{"formula": "ordered Mg2Si0.75Ge0.25", "sg": "Pm-3m", "xc": "PBEsol", "transverse speed of sound in a polycrystal [km/s]": 4.363, "elastic Debye temperature [K]": 517.8}
{"formula": "ordered Cs0.25Rb0.75Br", "sg": "Pm-3m", "xc": "PBEsol", "transverse speed of sound in a polycrystal [km/s]": 1.362, "elastic Debye temperature [K]": 130.2}
{"formula": "ordered Ga0.5Al0.5P", "sg": "P-4m2", "case": "+2% equibiaxial strain in (001)", "xc": "PBEsol", "transverse speed of sound in a polycrystal [km/s]": 3.896, "elastic Debye temperature [K]": 469.1}
{"formula": "SnPbTe2", "sg": "P4/mmm", "experimental value": "Pb0.50Sn0.50Te (alloy, NaCl type, Fm-3m): Debye temperature 181.7 K (6.8e+19 carriers per cm³, from elastic constants)", "xc": "PBEsol", "transverse speed of sound in a polycrystal [km/s]": 1.973, "elastic Debye temperature [K]": 205.0}
{"formula": "ordered Ba1.5Sr0.5NBr", "sg": "Pm", "xc": "PET-OMAD-S (machine-learned potential)", "transverse speed of sound in a polycrystal [km/s]": 1.975, "elastic Debye temperature [K]": 217.6}
{"formula": "CuRh3", "sg": "Pm-3m", "xc": "PET-OMAD-S (machine-learned potential)", "transverse speed of sound in a polycrystal [km/s]": 2.949, "elastic Debye temperature [K]": 417.2}
{"formula": "YIn2Cu3O6", "sg": "C2/m", "xc": "PBEsol", "transverse speed of sound in a polycrystal [km/s]": 2.374, "elastic Debye temperature [K]": 329.8}
{"formula": "ZrScRu2", "sg": "P4/mmm", "xc": "PET-OMAD-S (machine-learned potential)", "transverse speed of sound in a polycrystal [km/s]": 2.875, "elastic Debye temperature [K]": 377.6}